DFT results

Formula & System & Functional & Remark & Result \\
\hline
interstitial H in a heterostructure of amorphous Al$_{2}$O$_{3}$ between TiN(001) electrodes carrying 5.2 extra O per square nanometre & interface 1, 4.4 Å from the electrode's outermost plane, within the amorphous Al$_{2}$O$_{3}$, 8.6×10¹³ per cm² & DFT-HSE06 & one site in one model; includes another atom's leaving its site; only one void was searched; not checked against measurements & formation energy with E$_{F}$ at the electrode Fermi level, relative to H$_{2}$ molecules -1.00 eV \\
interstitial F in a heterostructure of monoclinic HfO$_{2}$(001) between TiN(111) electrodes & d = 1.3 Å from the electrode's outermost plane, interface 1, 6.3×10¹³ cm^-2 & DFT-r2SCAN & one site in one model; not checked against measurements & formation energy with E$_{F}$ at the electrode Fermi level, relative to F$_{2}$ molecules -4.55 eV \\
interstitial Cl in a stack of monoclinic HfO$_{2}$(001) sandwiched between Ti$_{3}$AlC(001) electrodes & d = 1.9 Å from the electrode's outermost plane, interface 1, 7.5×10¹³ cm^-2 & DFT-PBEsol & one site in one model; not checked against measurements & formation energy with E$_{F}$ at the electrode Fermi level, relative to Cl$_{2}$ molecules -1.43 eV \\
F on O's site in a stack of amorphous Al2O3 between Ru(0001) electrodes & 4.3 Å from the electrode's outer plane at interface 1, in the amorphous Al2O3, at a site bonded to 3 Al, 10.5×10¹³ per cm² & DFT-r2SCAN & one site in one model; not checked against measurements & formation energy at the Fermi energy of the electrode, using F$_{2}$ and O$_{2}$ molecules as chemical potential references -0.18 eV \\
Hf on Mo's site in a stack of monoclinic HfO2(010) between Mo(110) electrodes with 5.6 more O per nm² & interface 1, electrode-side interfacial plane, coordination 9 Mo + 2 O, 9.4×10^13 cm^-2 & DFT-PBEsol & one site in one model; not checked against measurements & formation energy at the electrode's Fermi level (against hcp Hf and bcc Mo) -1.87 eV \\